DFT results

According to DFT (r2SCAN), heavily doped GaAs (F-43m) with 1.56% substitution of Ga by B ([B] = 3.4×10²⁰ cm⁻³) (periodic array of neutral dopants, at the undoped r2SCAN lattice, no spin-orbit coupling) (remark: not checked against measurements) has a number of free carriers per dopant in the host's bands of 0.00. According to DFT (r2SCAN), β-Ga2O3 (C2/m) with Lu on 4.17% of the Ga sites (1.6×10²¹ cm⁻³) (periodic array of neutral dopants, site beside 6 O, at the undoped r2SCAN lattice, site symmetry m, no spin-orbit coupling) (remark: not checked against measurements) has a number of free carriers per dopant in the host's bands of 0.00.